DFT results

crystal & space group & case & functional & remark & formation energy [eV] \\
\hline
Zr$_{10}$NiSnSb$_4$ & C2, monoclinic & point defect Sn$_\text{Zr}^{0}$ (6-fold site), 32-atom host supercell, chemical potentials taken from the elemental phases & hybrid DFT (HSE06) & doubtful: it includes the strain energy of another functional's geometry & 1.58 \\
TaNb4VC3 & P1 & neutral C vacancy (next to 4 Nb and 2 Ta), 36-atom cell, from the pure elements & DFT (PBEsol) & - & 2.88 \\
Mo$_5$CuAl$_2$ & P$\bar{4}$m2, tetragonal & point defect Mo$_\text{Cu}^{0}$, 32-atom host supercell, chemical potentials taken from the elemental phases & DFT (PBEsol) & - & -1.61 \\
NiBiAsO$_5$ & P$\bar{1}$, triclinic & point defect Ni$_\text{As}^{0}$, 32-atom host supercell, chemical potentials taken from the elemental phases & DFT (LDA) & doubtful: it includes the strain energy of another functional's geometry & 2.92 \\
InAu$_2$Sb & P$\bar{6}$m2, hexagonal & point defect Sb$_\text{In}^{0}$, 32-atom host supercell, chemical potentials taken from the elemental phases & PET-OMat-S (machine-learned potential) & - & 0.48 \\
Sr$_3$Ag$_2$Ga$_7$ & C2/m, monoclinic & point defect Vac$_\text{Ga}^{0}$ (7-fold site), 36-atom host supercell, chemical potentials taken from the elemental phases & r2SCAN+D3(BJ) & - & 1.19 \\
thallous carbonate (Tl$_2$CO$_3$) & C2/m, monoclinic & point defect Vac$_\text{Tl}^{0}$ (4-fold site), 36-atom host supercell, chemical potentials taken from the elemental phases & hybrid DFT (HSE06) & doubtful: it includes the strain energy of another functional's geometry & 2.49 \\
ZrSn$_4$S$_2$Se$_8$ & P1, triclinic & point defect Vac$_\text{Se}^{0}$ (site 5 of 8), 30-atom host supercell, chemical potentials taken from the elemental phases & rev-vdW-DF2 & doubtful: it includes the strain energy of another functional's geometry & 1.92 \\
VW$_5$N$_6$ & P$\bar{6}$m2, hexagonal & point defect Va$_\text{W}^{0}$ (site 2 of 3), 48-atom host supercell, chemical potentials taken from the elemental phases & hybrid DFT (HSE06) & doubtful: it includes the strain energy of another functional's geometry & -3.22 \\
Ca$_2$RhAl$_3$ & P6$_3$/mmc, hexagonal & point defect Al$_\text{Rh}^{0}$, 36-atom host supercell, chemical potentials taken from the elemental phases & r2SCAN+D3(BJ)-ATM+SOC & - & 1.36 \\
La$_2$Pt$_3$Al$_4$Sn & P$\bar{4}$m2, tetragonal & point defect Al$_\text{Pt}^{0}$ (4-fold site), 30-atom host supercell, chemical potentials taken from the elemental phases & DFT (r2SCAN) & - & 1.34 \\
Ge6S3SeTe2 & P1 & neutral Se-on-Te antisite (site 1 of 2), 24-atom cell, from the pure elements & DFT (LDA) & doubtful: it includes the strain energy of another functional's geometry & -0.33 \\